Relaxed structures from a DFT study of an O vacancy near the interface of ZrO2/SiO2 on Si(001)

They can include metastable forms and reference structures, such as a clean host or a free molecule. Learned potentials proposed many of the starting structures, and made any amorphous part.

A periodic cell (H4O129Si122Zr33), relaxed in r2SCAN:
288
Lattice="10.8885 0 0 0 10.8885 0 1.0815 -0.3679 38.1182" pbc="T T T"
O 2.867 2.724 0.247
O 8.318 8.104 0.244
Si 9.469 9.251 0.323
Si 4.041 3.841 0.449
Si 1.996 7.01 0.406
Si 4.085 9.365 0.449
Si 1.599 1.727 0.457
Si 7.19 6.966 0.52
Si 7.471 1.788 0.565
Si 9.154 3.562 0.626
Si 0.239 8.114 1.588
Si 2.815 0.031 1.651
Si 8.457 0.015 1.725
Si 5.681 2.746 1.75
Si 8.286 5.368 1.824
Si 3.001 5.457 1.806
Si 5.619 8.181 1.775
Si 0.078 2.748 1.874
Si 4.255 1.345 3.035
Si 9.765 6.771 3.034
Si 1.52 9.512 3.037
Si 1.526 4.138 3.12
Si 7.018 9.564 3.074
Si 9.756 1.286 3.217
Si 6.927 4.095 3.219
Si 4.33 6.806 3.182
Si 5.617 0.003 4.433
Si 2.907 2.721 4.417
Si 2.901 8.186 4.438
Si 8.388 8.155 4.399
Si 8.344 2.696 4.49
Si 0.189 5.473 4.489
Si 0.234 10.825 4.517
Si 5.631 5.459 4.579
Si 1.584 1.356 5.825
Si 6.968 1.351 5.823
Si 4.233 4.069 5.839
Si 9.72 4.078 5.83
Si 1.552 6.833 5.821
Si 7.045 6.829 5.845
Si 4.273 9.53 5.817
Si 9.719 9.486 5.828
Si 2.934 0.01 7.201
Si 8.349 -0.015 7.152
Si 0.203 2.715 7.178
Si 5.621 2.72 7.176
Si 8.376 5.442 7.207
Si 2.895 5.46 7.174
Si 5.65 8.178 7.185
Si 11.079 8.15 7.199
Si 9.703 1.349 8.517
Si 1.55 4.105 8.535
Si 6.982 4.074 8.538
Si 4.28 6.796 8.534
Si 1.554 9.518 8.539
Si 7.016 9.538 8.546
Si 4.299 1.372 8.563
Si 9.731 6.8 8.577
Si 5.681 0.019 9.907
Si 11.043 -0.03 9.872
Si 8.334 2.699 9.89
Si 2.944 2.778 9.88
Si 5.634 5.436 9.905
Si 11.085 5.435 9.925
Si 2.937 8.171 9.895
Si 8.356 8.17 9.921
Si 1.549 1.373 11.115
Si 9.671 4.076 11.235
Si 4.341 9.529 11.234
Si 7.014 1.353 11.328
Si 4.306 4.096 11.318
Si 1.572 6.813 11.259
Si 6.977 6.808 11.264
Si 9.694 9.53 11.311
Si 2.957 0.079 12.441
Si 11.049 2.65 12.474
Si 2.953 5.508 12.646
Si 8.328 5.454 12.617
Si 11.1 8.168 12.621
Si 8.318 -0.042 12.739
Si 5.668 2.722 12.703
Si 5.669 8.178 12.669
Si 1.518 4.035 13.753
Si 1.659 9.603 13.788
Si 4.27 1.303 13.973
Si 9.774 1.321 13.972
Si 9.722 6.81 13.972
Si 7.004 4.115 14.075
Si 4.244 6.914 14.084
Si 6.989 9.479 14.195
Si 2.617 2.511 15.105
Si 10.93 5.181 15.114
Si 0.551 0.183 15.205
Si 8.722 2.967 15.235
Si 5.841 5.765 15.349
Si 3.27 8.764 15.259
Si 5.082 10.393 15.285
Si 8.229 7.845 15.495
O 1.56 1.389 15.66
O 9.839 4.082 15.728
O 7.051 6.762 15.812
H 0.836 5.814 16.191
O 3.063 3.331 16.438
O 8.174 2.194 16.57
O 11.189 10.242 16.603
H 5.355 -0.063 16.687
O 2.478 8.635 16.724
O 5.091 5.416 16.755
O 8.902 8.112 16.98
Si 1.276 9.355 17.568
O 6.482 3.584 17.936
Si 2.59 3.39 17.983
O 10.015 5.926 18.014
Si 7.86 2.743 18.058
O 1.067 3.99 18.093
Si 5.304 4.669 18.161
Si 9.774 7.517 18.222
O 11.217 8.247 18.267
O 9.231 3.487 18.549
O 2.666 1.905 18.596
O 3.823 4.214 18.676
Si 10.505 4.514 18.665
O 1.966 10.259 18.719
O 7.445 1.543 19.032
O 5.927 5.612 19.324
Si 2.063 0.76 19.544
O 8.989 7.764 19.651
O 0.566 1.27 19.931
O 6.642 10.12 20.029
O 10.756 4.777 20.234
Si 7.529 0.58 20.31
O 9.12 0.27 20.492
Si 6.392 5.228 20.83
O 2.946 0.576 20.884
Si 10.391 1.04 21.101
O 7.845 4.583 21.088
Si 9.202 8.03 21.241
Zr 5.973 8.834 21.358
O 5.316 4.172 21.467
O 6.373 6.691 21.547
O 10.397 8.978 21.58
O 7.074 1.235 21.707
O 3.275 5.77 21.715
Zr 9.741 4.492 21.845
O 10.036 2.429 21.927
O 4.123 8.25 21.947
O 9.339 6.628 22.102
O 7.867 8.624 22.069
O 2.884 3.153 22.18
Si 3.924 4.376 22.225
O 1.537 7.666 22.234
O 11.049 0.293 22.387
Si 3.014 7.182 22.445
O 5.317 10.339 22.637
Zr 3.19 1.027 22.797
O 11.33 4.849 23.176
Zr 0.679 9.228 23.179
Zr 7.605 6.659 23.377
O 2.573 9.969 23.368
Zr 6.585 0.862 23.607
O 4.906 1.984 23.672
O 1.634 1.812 23.795
O 3.882 4.604 23.88
O 6.488 5.034 23.884
Zr 10.446 1.534 24.026
O 8.883 4.878 23.978
O 8.424 1.985 24.071
O 3.345 7.207 24.117
O 5.891 7.638 24.093
Zr 1.878 3.838 24.176
Zr 4.428 9.212 24.217
Zr 10.445 6.019 24.814
O 8.752 7.46 24.85
O 11.477 7.836 24.765
O 10.657 10.6 24.809
O 6.272 10.124 24.944
Zr 7.538 3.621 25.093
Zr 5.049 5.945 25.052
O 3.768 0.31 25.186
O 11.001 3.129 25.282
O 6.59 1.661 25.64
O 1.406 5.473 25.552
Zr 4.555 2.217 25.837
O 2.728 3.046 25.949
O 5.621 4.025 26.003
Zr 2.149 7.316 26.119
O 3.746 8.751 26.146
O 6.729 6.28 26.404
O 3.778 6.015 26.61
O 8.628 9.762 26.583
O 9.812 6.004 26.703
Zr 6.833 10.615 26.832
O 1.496 0.81 26.942
Zr 8.323 7.587 26.869
Zr 10.545 10.426 26.897
O 8.047 3.749 26.983
O 1.305 9.133 26.996
Zr 3.039 10.463 27.031
O 9.962 1.489 27.061
Zr 0.953 2.763 27.165
O 4.686 0.91 27.511
O 6.546 8.81 27.719
Zr 6.541 4.898 27.97
O 9.993 7.956 28.136
O 1.934 6.899 28.205
O 7.336 1.102 28.264
O 10.432 3.933 28.316
O 2.262 3.791 28.398
Zr 8.96 2.471 28.517
O 4.951 3.623 28.509
Zr 3.393 5.496 28.602
O 8.036 6.202 28.67
Zr 9.973 5.88 28.895
O 5.245 6.36 28.963
O 2.722 9.805 29.044
O 10.615 10.359 28.992
Zr 11.711 8.541 29.154
Zr 5.71 1.871 29.274
O 0.883 1.876 29.486
O 7.366 3.478 29.476
Zr 5.815 8.279 29.58
O 5.398 10.513 29.794
Zr 2.254 3.033 30.302
O 11.042 6.961 30.278
O 3.855 1.693 30.357
O 9.248 1.809 30.411
O 2.948 5.074 30.514
O 7.298 8.1 30.729
Zr 3.64 10.318 30.713
Zr 10.895 0.484 30.792
O 9.653 4.614 30.947
O 4.366 8.455 31.002
O 11.735 9.376 31.08
O 5.96 2.443 31.293
Zr 7.97 3.268 31.555
O 1.941 0.858 31.777
Si 4.455 2.588 31.942
O 1.197 3.731 31.918
Si 10.674 4.516 32.198
O 7.669 10.197 32.224
Si 7.606 8.573 32.269
O 7.043 4.802 32.377
Zr 11.086 7.913 32.397
O 2.469 7.282 32.485
O 9.089 7.975 32.534
O 10.03 0.304 32.599
Zr 2.666 5.344 32.625
O 11.264 5.873 32.814
O 7.893 1.856 32.885
O 3.339 9.944 32.916
O 4.179 1.389 33.02
Si 8.493 0.382 33.107
O 4.786 5.994 33.075
Si 2.767 0.556 33.173
O 6.304 8.243 33.187
O 9.892 3.609 33.306
Zr 4.278 8.054 33.27
Si 6.155 5.238 33.641
O 11.22 8.777 34.175
O 5.511 3.919 34.35
O 1.985 0.872 34.514
O 2.5 5.215 34.589
O 8.203 0.109 34.7
O 7.192 5.947 34.685
Si 10.061 3.475 34.96
O 3.524 7.592 35.071
O 11.595 2.974 35.328
O 8.907 2.491 35.478
O 9.626 4.938 35.49
O 9.298 7.488 35.474
O 6.231 1.77 35.582
O 3.559 2.657 35.55
Si 5.162 3.013 35.643
Si 2.495 6.448 35.641
Si 10.792 8.153 35.596
Si 7.804 1.315 35.711
Si 2.042 2.039 35.654
Si 8.486 6.099 35.668
O 11.879 6.995 35.905
O 10.846 9.212 36.853
O 5.486 3.847 37.007
O 1.937 1.298 37.095
O 2.873 5.85 37.112
O 8.042 0.833 37.233
O 7.856 6.022 37.166
H 10.73 3.639 37.427
H 5.809 9.568 37.353
O 4.086 7.856 38.102

A periodic cell (H4O129Si122Zr33, charge +2), relaxed in HSE06:
288
Lattice="10.8885 0 0 0 10.8885 0 1.0815 -0.3679 38.1182" pbc="T T T"
O 2.89 2.722 0.116
O 8.326 8.089 0.187
Si 4.044 3.863 0.336
Si 9.464 9.245 0.297
Si 1.64 1.721 0.445
Si 2.013 7.059 0.401
Si 4.113 9.381 0.448
Si 7.207 6.961 0.533
Si 7.501 1.798 0.658
Si 9.174 3.562 0.655
Si 0.25 8.143 1.575
Si 2.849 0.047 1.651
Si 8.489 -0.001 1.746
Si 5.671 2.792 1.718
Si 3.025 5.467 1.748
Si 8.316 5.382 1.835
Si 5.639 8.188 1.769
Si 0.124 2.754 1.859
Si 4.274 1.377 3.022
Si 9.793 6.792 3.03
Si 1.537 9.533 3.027
Si 1.562 4.154 3.095
Si 7.037 9.563 3.08
Si 9.8 1.289 3.207
Si 6.934 4.113 3.205
Si 4.35 6.8 3.157
Si 5.64 0.025 4.415
Si 2.929 2.741 4.408
Si 2.92 8.19 4.41
Si 8.411 8.163 4.399
Si 8.364 2.702 4.458
Si 0.221 5.487 4.468
Si 0.264 10.837 4.52
Si 5.648 5.472 4.572
Si 1.611 1.373 5.817
Si 6.994 1.363 5.805
Si 4.255 4.081 5.832
Si 9.74 4.089 5.8
Si 1.577 6.845 5.805
Si 7.065 6.839 5.837
Si 4.292 9.542 5.79
Si 9.742 9.498 5.82
Si 8.371 -0.001 7.137
Si 2.959 0.019 7.184
Si 0.22 2.729 7.158
Si 5.646 2.729 7.16
Si 8.4 5.448 7.187
Si 2.917 5.475 7.16
Si 0.214 8.16 7.185
Si 5.669 8.195 7.165
Si 4.323 1.38 8.546
Si 9.723 1.363 8.5
Si 1.569 4.118 8.513
Si 7.005 4.083 8.52
Si 4.301 6.812 8.516
Si 1.578 9.53 8.521
Si 7.036 9.551 8.526
Si 9.753 6.809 8.558
Si 11.064 -0.019 9.849
Si 5.703 0.027 9.891
Si 8.354 2.71 9.874
Si 2.963 2.788 9.855
Si 5.656 5.448 9.881
Si 11.108 5.447 9.905
Si 2.958 8.184 9.88
Si 8.376 8.181 9.896
Si 1.569 1.384 11.09
Si 9.692 4.091 11.213
Si 1.593 6.825 11.241
Si 6.996 6.821 11.238
Si 4.364 9.537 11.221
Si 7.034 1.361 11.309
Si 4.324 4.108 11.291
Si 9.713 9.541 11.286
Si 2.978 0.094 12.416
Si 11.066 2.659 12.447
Si 2.975 5.519 12.624
Si 8.351 5.474 12.588
Si 11.116 8.179 12.597
Si 8.338 -0.036 12.716
Si 5.684 2.734 12.674
Si 5.691 8.181 12.653
Si 1.533 4.046 13.723
Si 1.681 9.613 13.756
Si 4.286 1.318 13.948
Si 9.791 1.332 13.947
Si 7.027 4.13 14.033
Si 9.736 6.827 13.956
Si 4.269 6.914 14.072
Si 7.01 9.484 14.173
Si 2.626 2.522 15.076
Si 10.938 5.186 15.083
Si 0.572 0.194 15.168
Si 8.733 2.983 15.201
Si 3.294 8.775 15.222
Si 5.101 10.402 15.247
Si 5.876 5.765 15.332
Si 8.244 7.857 15.491
O 1.575 1.398 15.63
O 9.847 4.093 15.704
O 7.069 6.773 15.802
H 0.829 5.805 16.178
O 3.046 3.346 16.422
O 8.163 2.229 16.542
O 11.211 10.253 16.571
H 5.372 -0.063 16.653
O 2.506 8.652 16.696
O 5.171 5.367 16.753
O 8.902 8.114 16.997
Si 1.298 9.363 17.522
Si 7.88 2.722 18.044
Si 2.585 3.411 17.959
O 6.47 3.511 18.039
O 1.071 4.019 18.116
O 10.03 5.948 18.05
Si 5.319 4.635 18.164
Si 9.799 7.541 18.221
O 11.24 8.267 18.246
O 9.227 3.503 18.542
O 2.638 1.93 18.587
O 3.823 4.217 18.662
Si 10.502 4.522 18.657
O 1.974 10.265 18.695
O 7.566 1.481 19.013
O 5.925 5.575 19.354
Si 2.041 0.767 19.497
O 9.066 7.791 19.692
O 11.426 1.244 19.921
O 6.663 10.106 20.054
Si 7.546 0.568 20.317
O 10.714 4.746 20.251
O 9.114 0.236 20.631
O 2.918 0.605 20.857
Si 6.356 5.19 20.858
Si 10.414 1.026 21.127
O 7.809 4.571 21.182
Si 9.205 8.009 21.286
Zr 5.972 8.787 21.316
O 5.273 4.146 21.508
O 6.316 6.647 21.592
O 7.024 1.261 21.684
Zr 9.72 4.484 21.841
O 3.251 5.775 21.783
O 10.336 8.976 21.768
O 10.056 2.412 21.968
O 9.334 6.599 22.145
O 4.14 8.243 22.065
O 7.825 8.546 22.068
O 2.814 3.181 22.214
Si 3.887 4.37 22.26
O 1.543 7.691 22.308
O 11.148 0.316 22.405
Si 3.011 7.182 22.516
Zr 3.064 1.054 22.746
O 5.446 10.228 22.654
O 11.281 4.841 23.225
Zr 0.71 9.252 23.242
Zr 7.561 6.631 23.379
O 2.616 9.996 23.38
Zr 6.557 0.863 23.558
O 4.814 1.878 23.645
O 1.604 1.859 23.849
O 3.862 4.561 23.929
O 6.45 5.021 23.941
Zr 10.431 1.562 24.012
O 8.846 4.9 24.034
O 8.408 1.993 24.082
Zr 1.843 3.864 24.219
O 3.332 7.173 24.191
O 5.873 7.597 24.179
Zr 4.449 9.189 24.219
Zr 10.43 6.076 24.78
O 8.716 7.476 24.849
O 11.485 7.876 24.835
O 10.666 -0.236 24.861
O 6.2 10.172 24.998
Zr 7.515 3.627 25.102
Zr 5.015 5.919 25.103
O 3.671 0.324 25.283
O 10.974 3.106 25.322
O 6.543 1.703 25.582
O 1.362 5.495 25.569
Zr 4.508 2.196 25.776
O 2.692 3.061 26.009
O 5.604 4.028 26.05
Zr 2.141 7.303 26.191
O 3.695 8.75 26.162
O 6.691 6.325 26.448
O 8.605 9.808 26.627
O 3.757 5.966 26.714
O 9.794 6.059 26.68
Zr 6.803 -0.188 26.836
Zr 8.306 7.628 26.838
Zr 10.532 10.434 26.913
O 7.998 3.762 27.014
O 1.475 0.821 27.104
O 9.944 1.489 27.138
O 1.296 9.149 27.07
Zr 3.034 10.472 27.054
Zr 0.917 2.77 27.165
O 4.725 0.93 27.48
O 6.489 8.885 27.698
Zr 6.52 4.957 27.959
O 10.015 7.996 28.107
O 7.244 1.228 28.273
O 10.386 3.957 28.285
O 1.921 6.848 28.284
Zr 8.904 2.517 28.49
O 2.178 3.764 28.525
O 4.933 3.699 28.551
O 8.057 6.237 28.636
Zr 3.387 5.423 28.684
Zr 9.988 5.925 28.796
O 5.201 6.397 29.017
O 2.753 9.692 29.097
O 10.561 10.376 29.056
Zr 11.696 8.563 29.173
Zr 5.57 1.922 29.282
O 7.382 3.636 29.53
Zr 5.785 8.323 29.512
O 11.561 1.914 29.673
O 5.431 10.531 29.82
O 3.7 1.525 29.987
Zr 2.253 2.851 30.343
O 11.024 6.976 30.265
O 9.042 1.841 30.448
O 7.366 8.205 30.563
O 3.171 4.743 30.699
Zr 3.659 10.38 30.678
Zr 10.745 0.465 30.813
O 9.704 4.538 30.972
O 4.455 8.49 31.06
O 11.637 9.41 31.13
O 5.826 2.669 31.325
Zr 7.98 3.37 31.42
O 1.997 0.891 31.779
O 1.259 3.651 32.032
Si 7.638 8.402 32.132
Si 10.699 4.404 32.236
O 7.137 4.969 32.272
O 2.432 7.259 32.395
O 9.11 7.905 32.424
Zr 11.09 7.864 32.359
O 9.598 0.332 32.519
O 7.294 9.936 32.52
Zr 2.591 5.316 32.649
O 11.279 5.799 32.791
O 4.317 1.28 32.944
O 7.241 1.643 32.93
Si 5.646 2.2 32.868
O 3.347 9.927 32.888
O 6.46 7.578 32.968
O 4.728 5.921 33.1
Si 8.156 0.237 33.193
Si 2.835 0.556 33.151
Zr 4.134 8.017 33.158
O 9.829 3.492 33.285
Si 6.374 5.919 33.307
O 5.458 3.326 34.029
O 11.14 8.73 34.119
O 2.023 0.832 34.471
O 2.503 5.198 34.583
O 7.163 5.827 34.715
O 8.069 0.04 34.788
O 3.444 7.602 34.948
Si 9.985 3.376 34.967
O 11.508 2.844 35.304
O 8.766 2.427 35.392
O 9.267 7.41 35.415
O 3.475 2.622 35.499
O 9.591 4.852 35.462
Si 5.085 2.864 35.605
Si 2.469 6.449 35.628
Si 10.742 8.116 35.567
O 6.139 1.597 35.7
Si 1.984 1.957 35.661
Si 8.471 6.026 35.695
Si 7.742 1.242 35.834
O 11.842 6.962 35.82
O 5.451 3.847 36.831
O 10.816 9.18 36.8
O 1.933 1.222 37.085
O 2.879 5.914 37.085
O 7.862 5.974 37.182
O 8.096 0.812 37.312
H 5.838 9.585 37.348
H 10.668 3.592 37.409
O 4.105 7.892 38.063

A periodic cell (H4O129Si122Zr33, charge +1, net moment 1 μB), relaxed in HSE06:
288
Lattice="10.8885 0 0 0 10.8885 0 1.0815 -0.3679 38.1182" pbc="T T T"
O 2.885 2.726 0.143
O 8.326 8.1 0.216
Si 4.044 3.864 0.33
Si 9.467 9.254 0.294
Si 1.628 1.726 0.434
Si 2.014 7.059 0.405
Si 7.215 6.959 0.53
Si 4.116 9.385 0.455
Si 7.512 1.798 0.646
Si 9.183 3.566 0.652
Si 2.845 0.052 1.648
Si 0.251 8.147 1.575
Si 8.493 0.004 1.749
Si 5.676 2.79 1.706
Si 8.321 5.382 1.837
Si 3.029 5.467 1.752
Si 5.644 8.185 1.77
Si 0.123 2.753 1.865
Si 4.277 1.379 3.017
Si 9.796 6.794 3.03
Si 1.539 9.534 3.028
Si 1.566 4.154 3.096
Si 7.04 9.563 3.079
Si 9.801 1.289 3.214
Si 6.937 4.109 3.2
Si 4.352 6.8 3.159
Si 5.639 0.024 4.413
Si 2.933 2.74 4.408
Si 2.922 8.19 4.411
Si 8.413 8.163 4.4
Si 8.364 2.702 4.462
Si 0.223 5.486 4.469
Si 0.267 10.836 4.523
Si 5.652 5.469 4.571
Si 1.613 1.373 5.819
Si 6.993 1.362 5.806
Si 4.257 4.081 5.833
Si 9.741 4.09 5.801
Si 1.578 6.845 5.807
Si 7.066 6.838 5.837
Si 4.292 9.543 5.791
Si 9.743 9.498 5.823
Si 8.37 -0.002 7.14
Si 2.959 0.019 7.186
Si 0.22 2.729 7.16
Si 5.646 2.728 7.163
Si 8.401 5.448 7.19
Si 2.917 5.474 7.162
Si 0.214 8.158 7.188
Si 5.669 8.193 7.165
Si 4.322 1.38 8.55
Si 9.722 1.363 8.503
Si 1.568 4.117 8.517
Si 7.005 4.082 8.523
Si 4.3 6.812 8.519
Si 1.577 9.529 8.524
Si 7.035 9.549 8.53
Si 9.752 6.808 8.562
Si 5.701 0.026 9.895
Si 11.062 -0.02 9.852
Si 8.353 2.709 9.878
Si 2.961 2.787 9.86
Si 5.654 5.447 9.884
Si 11.106 5.445 9.91
Si 2.957 8.183 9.883
Si 8.374 8.179 9.901
Si 1.566 1.383 11.095
Si 9.69 4.089 11.22
Si 1.591 6.824 11.244
Si 6.993 6.819 11.244
Si 4.361 9.538 11.225
Si 7.032 1.361 11.313
Si 4.322 4.108 11.296
Si 9.711 9.54 11.29
Si 2.974 0.092 12.423
Si 11.064 2.658 12.455
Si 2.972 5.519 12.63
Si 8.345 5.469 12.596
Si 11.113 8.177 12.601
Si 8.334 -0.037 12.72
Si 5.681 2.733 12.68
Si 5.687 8.181 12.657
Si 1.532 4.046 13.731
Si 1.675 9.611 13.763
Si 4.282 1.318 13.955
Si 9.786 1.33 13.952
Si 7.019 4.128 14.045
Si 9.733 6.824 13.958
Si 4.263 6.918 14.076
Si 7.007 9.482 14.177
Si 2.623 2.522 15.088
Si 10.934 5.184 15.088
Si 0.565 0.19 15.176
Si 8.727 2.976 15.211
Si 3.287 8.778 15.234
Si 5.864 5.767 15.341
Si 5.099 10.402 15.253
Si 8.243 7.854 15.494
O 1.569 1.395 15.626
O 9.841 4.09 15.697
O 7.065 6.772 15.797
H 0.826 5.805 16.181
O 3.038 3.338 16.435
O 8.167 2.218 16.55
O 11.207 10.254 16.578
H 5.373 -0.062 16.656
O 2.501 8.662 16.705
O 5.146 5.389 16.756
O 8.904 8.113 16.99
Si 1.293 9.372 17.541
Si 7.869 2.731 18.049
Si 2.577 3.407 17.978
O 6.468 3.534 17.991
O 10.03 5.948 18.045
O 1.064 4.019 18.119
Si 5.313 4.647 18.166
Si 9.792 7.539 18.227
O 11.233 8.268 18.247
O 9.222 3.507 18.534
O 2.631 1.929 18.606
O 3.82 4.218 18.663
Si 10.497 4.526 18.673
O 1.968 10.274 18.707
O 7.519 1.507 19.023
O 5.925 5.578 19.349
Si 2.04 0.77 19.534
O 9.043 7.791 19.68
O 11.425 1.244 19.945
O 6.641 10.119 20.053
Si 7.527 0.578 20.323
O 10.707 4.753 20.258
O 9.104 0.252 20.588
O 2.919 0.604 20.883
Si 6.358 5.207 20.862
Si 10.39 1.032 21.137
O 7.807 4.572 21.162
Si 9.196 8.017 21.278
Zr 5.964 8.815 21.345
O 5.27 4.169 21.506
O 6.331 6.671 21.577
O 7.031 1.258 21.7
O 10.351 8.974 21.715
O 3.244 5.783 21.767
Zr 9.71 4.486 21.86
O 10.037 2.423 21.964
O 4.126 8.254 22.014
O 9.319 6.608 22.132
O 7.832 8.577 22.071
O 2.831 3.177 22.22
Si 3.883 4.384 22.264
O 1.534 7.695 22.287
O 11.079 0.307 22.423
Si 3.005 7.196 22.494
O 5.396 10.273 22.659
Zr 3.104 1.055 22.784
O 11.276 4.829 23.225
Zr 0.692 9.251 23.231
Zr 7.562 6.652 23.389
O 2.591 9.992 23.371
Zr 6.563 0.872 23.587
O 4.843 1.923 23.662
O 1.602 1.846 23.827
O 3.85 4.591 23.924
O 6.449 5.041 23.925
Zr 10.429 1.563 24.04
O 8.844 4.906 24.022
O 8.406 2.008 24.085
O 5.869 7.627 24.15
Zr 1.842 3.855 24.232
O 3.334 7.203 24.163
Zr 4.429 9.211 24.226
Zr 10.429 6.071 24.79
O 8.721 7.481 24.85
O 11.473 7.872 24.812
O 10.658 -0.238 24.866
O 6.211 10.177 24.992
Zr 7.503 3.642 25.1
Zr 5.009 5.944 25.091
O 3.686 0.326 25.242
O 10.994 3.097 25.342
O 6.555 1.707 25.6
O 1.369 5.5 25.553
Zr 4.519 2.205 25.797
O 2.702 3.051 25.999
O 5.593 4.039 26.035
Zr 2.136 7.31 26.178
O 3.695 8.764 26.151
O 6.7 6.316 26.422
O 8.601 9.808 26.622
O 3.756 6.016 26.675
O 9.801 6.056 26.683
Zr 8.304 7.627 26.848
Zr 6.797 -0.205 26.85
Zr 10.526 10.43 26.924
O 7.998 3.77 27.002
Zr 3.03 10.472 27.05
O 1.478 0.809 27.071
O 9.948 1.486 27.149
O 1.29 9.148 27.052
Zr 0.939 2.756 27.218
O 4.726 0.908 27.465
O 6.503 8.856 27.686
Zr 6.502 4.962 27.959
O 10 8.002 28.112
O 1.882 6.85 28.243
O 7.252 1.207 28.274
O 10.389 3.955 28.301
Zr 8.894 2.524 28.478
O 4.927 3.677 28.539
O 2.214 3.757 28.496
O 8.051 6.231 28.625
Zr 3.355 5.43 28.676
Zr 9.986 5.924 28.812
O 5.214 6.382 28.983
O 2.759 9.688 29.068
O 10.583 10.381 29.053
Zr 11.701 8.563 29.167
Zr 5.571 1.912 29.282
O 7.354 3.614 29.514
Zr 5.803 8.307 29.52
O 11.656 1.896 29.648
O 5.44 10.49 29.798
O 3.731 1.497 29.99
O 11.026 6.98 30.264
O 9.09 1.877 30.43
Zr 2.336 2.902 30.401
O 3.049 4.934 30.621
O 7.394 8.195 30.556
Zr 3.663 10.355 30.67
Zr 10.812 0.502 30.799
O 9.621 4.602 30.946
O 4.451 8.459 31.033
O 11.681 9.412 31.116
O 5.823 2.652 31.322
Zr 7.954 3.357 31.413
O 2.037 0.886 31.791
O 1.131 3.637 31.956
Si 7.68 8.387 32.127
Si 10.62 4.436 32.2
O 7.134 4.942 32.286
O 2.415 7.196 32.396
O 9.157 7.903 32.414
Zr 11.149 7.851 32.351
O 9.637 0.372 32.511
O 7.351 9.928 32.507
Zr 2.534 5.15 32.675
O 11.235 5.785 32.81
O 7.255 1.641 32.915
Si 5.643 2.179 32.864
O 3.325 9.879 32.868
O 4.395 1.169 32.993
O 6.503 7.559 32.95
Zr 4.071 7.927 33.127
Si 8.192 0.245 33.171
Si 2.872 0.521 33.152
O 4.754 5.896 33.155
O 9.767 3.511 33.264
Si 6.39 5.917 33.314
O 5.483 3.288 34.044
O 11.169 8.716 34.128
O 2.06 0.808 34.477
O 2.465 5.188 34.627
O 7.194 5.816 34.72
O 8.097 0.053 34.773
Si 9.981 3.38 34.933
O 3.422 7.603 34.972
O 11.503 2.824 35.268
O 8.767 2.444 35.406
O 9.276 7.417 35.435
O 3.485 2.611 35.521
O 9.622 4.853 35.47
Si 1.988 1.951 35.639
Si 5.097 2.846 35.605
Si 2.461 6.449 35.64
Si 10.755 8.12 35.57
O 6.153 1.585 35.747
Si 8.496 6.022 35.69
Si 7.759 1.239 35.826
O 11.84 6.972 35.891
O 5.45 3.839 36.836
O 10.806 9.196 36.805
O 1.918 1.241 37.085
O 2.882 5.911 37.105
O 7.888 5.965 37.185
O 8.133 0.798 37.304
H 10.701 3.596 37.415
H 5.845 9.588 37.359
O 4.108 7.895 38.087
